Computed values

When N on O's site next to Y on Hf's site in HfSiO4 (I41/amd) is calculated with PBE0 (remark: the host may rearrange around N_O–Y_Hf(+1)), the (+/0) donor level above the valence band is 1.90 eV.
We ran DFT-r2SCAN on the (2 0 -1) surface of BaGaN (C2/m, monoclinic) (top layer Ga, then N) and found that its E_vac − EF is 3.77 eV.
When the (1 0 0) surface of AlCrTaO₆ (P4₂nm, tetragonal) (top layer 3 O, then AlCrTa) is calculated with DFT-r2SCAN, the sphere-integrated magnetic moment of the topmost chromium atoms is 0.82 Bohr magnetons.
When the (1 1 0) surface of rock salt neodymium bismuthide (top layer half a plane of NdBi, then NdBi) is calculated with r2SCAN+rVV10, the surface energy is 0.98 J m⁻².
We ran r2SCAN+rVV10 on a neutral antimony-site vacancy in BaMnSb₂ (I4/mmm, tetragonal) (site 4c at 0 0.5 0, Sb-rich) (remark: Another defect let the crystal relax to a form that is 7 meV per atom lower, so the crystal may be unstable, though in a metal so small a gain may come from the sampling of k-points) and found that its E_form is 0.97 eV.
We ran DFT-r2SCAN on the (1 0 1) surface of DyNi₂Ge₂ (I4/mmm, tetragonal) (top layer half a plane of Dy, then Ni) and found that its isotropic surface stress f (tensile positive) is 0.8 N/m.
We ran r2SCAN on a learned potential's paths on copper diffusion via vacancies in Cu₂CoSiS₄ (I-42m, tetragonal) (ion charge: 1, path: the easiest) and found that its Em is 0.89 eV.
When copper-site cobalt in chalcostibite copper antimony disulfide (Pnma, orthorhombic) is calculated with r2SCAN+rVV10 with HSE06 band edges, the (+/0) donor level above the valence band is 1.00 eV, the (+/0) donor level below the conduction band is 0.62 eV, the (0/−) acceptor level above the valence band is 1.55 eV, the (0/−) acceptor level below the conduction band is 0.07 eV, the (−/2−) double acceptor level above the valence band is 1.58 eV and the (−/2−) double acceptor level below the conduction band is 0.04 eV.
We ran DFT-r2SCAN on Ag migration by the interstitial mechanism in InGaZnO4 (ordered crystalline, charge +1) (remark: this method missed its lab check) and found that its migration barrier along [0 1 0] is 0.38 eV.
We ran r2SCAN with HSE06 band edges on a selenium-site vacancy in ZnRh₂Se₄ (Fd-3m, cubic) and found that its (2+/+) double donor level above the valence band is 0.24 eV, its (2+/+) double donor level below the conduction band is 1.09 eV, its (+/0) donor level above the valence band is 0.54 eV, its (+/0) donor level below the conduction band is 0.79 eV, its (0/−) acceptor level above the valence band is 1.07 eV and its (0/−) acceptor level below the conduction band is 0.26 eV.
When S on Se's site in Mg2CdSeS2 (Cmc21) (in the growth that favours it most) is calculated with r2SCAN+rVV10 with HSE06 band edges (remark: Its formation energy is below zero at every Fermi level, so either the crystal takes up this defect in bulk, or a competing phase that would limit it isn't listed), the formation energy with the Fermi level at midgap is -0.11 eV.
When a tellurium antisite on the cadmium site in ordered Hg₀.₂₅Cd₀.₇₅Te (I-42m, tetragonal) (site 2b at 0 0 0.5) is calculated with r2SCAN+rVV10 with HSE06 band edges, the zero-phonon line for electron capture in charge state +1 is 0.74 eV, the relaxation energy for electron capture in charge state +1 is 0.39 eV, the average phonon energy for electron capture in charge state +1 is 12 meV, the Huang–Rhys factor S (lower bound, electron capture, q = +1) is 31.9, the classical barrier for electron capture by multiphonon emission at a center of charge +1 is 0.08 eV and the emission maximum assuming radiative electron capture by a center of charge +1 is 0.34 eV.
When vanadium-site titanium in V₂O₃(SeO₃)₂ (P2₁/c, monoclinic) (site 4e at 0.39 0.13 0.63) is calculated with r2SCAN+rVV10 with HSE06 band edges, the number of unpaired spins in charge state +2 is 1, the number of unpaired spins in charge state +1 is 0.00, the number of unpaired spins in charge state 0 is 1 and the number of unpaired spins in charge state -1 is 0.00.
We ran DFT-HSE06 on F vacancy in Ca4Si2O7F2 (P21/c) (site 4e at 0.43 0.51 0.6) (remark: further charges may be stable) and found that its (+/0) donor level above the valence band is 4.73 eV, its (+/0) donor level below the conduction band is 1.72 eV, its (0/−) acceptor level above the valence band is 5.90 eV and its (0/−) acceptor level below the conduction band is 0.56 eV.
We ran DFT-r2SCAN on Sc5TiCu6 (Immm) and found that its dNN(Ti–Cu) is 2.60 Å and its dNN(Sc–Cu) is 2.71 Å.
We ran DFT-HSE06 on boron-site beryllium complexed with arsenic-site silicon in cubic boron arsenide and found that its E_bind for (Be_{B}-Si_{As})⁰ from Be_{B}⁻ + Si_{As}⁻ + 2 h⁺ (> 0 is attractive) is 0.08 eV, its E_bind for (Be_{B}-Si_{As})⁻ from Be_{B}⁻ + Si_{As}⁻ + h⁺ (> 0 is attractive) is -0.20 eV and its E_bind for (Be_{B}-Si_{As})²⁻ from Be_{B}⁻ + Si_{As}⁻ (> 0 is attractive) is -1.20 eV.
We ran DFT-r2SCAN on the (1 1 -1) surface of Zr(C₂O₄)(OH)₂ (C2/c, monoclinic) (top layer H, then O, from the bulk band edges) and found that its electron affinity χ is 3.65 eV.
When F on O's site next to a vacancy of Mg in MgO (Fm-3m) is calculated with DFT-HSE06 (remark: shallow levels aren't counted), the maximum stable charge is 2 e and the lowest stable charge state q_min is -1 e.
When the (001) surface of FeMo2S4 (C2/c) (ending in half a plane of Fe over S) is calculated with DFT-r2SCAN, the isotropic surface stress f (tensile positive) is -0.2 N/m.
When scandium-site manganese in Sc₂WO₆ (P4₂/mnm, tetragonal) is calculated with r2SCAN with HSE06 band edges (remark: further charges may be stable), the emission FWHM at 300 K for electron capture in charge state +1 is 0.63 eV.
We ran DFT-r2SCAN on the (101) surface of BaMgSi (P4/nmm) (ending in Ba over Mg) and found that its E_vac − EF is 1.84 eV.
When the (001) surface of Rh2FeSb (I4/mmm) (ending in half a plane of FeSb over 2 Rh) is calculated with DFT-r2SCAN, the isotropic surface stress f (tensile positive) is -0.6 N/m.
When the (0001) surface of InGeSe3 (P-31m) (ending in 3 Se over Ge, from the bulk band edges) is calculated with r2SCAN+rVV10, the IP is 6.01 eV.
We ran r2SCAN with HSE06 band edges on oxygen-site fluorine in ordered Mg₀.₅Hg₀.₅O (R-3m, rhombohedral) and found that its zero-phonon line energy E_ZPL for capture of a hole by the defect with charge 0 is 2.02 eV, its relaxation energy E_rel (hole capture, initial charge 0) is 0.68 eV, its average phonon energy for hole capture in charge state 0 is 46 meV, its lower bound on the Huang–Rhys factor S for hole capture in charge state 0 is 14.8, its classical barrier height Eb for nonradiative h⁺ capture at q = 0 is 0.67 eV and its free-to-bound emission peak (radiative hole capture, initial q = 0) is 1.35 eV.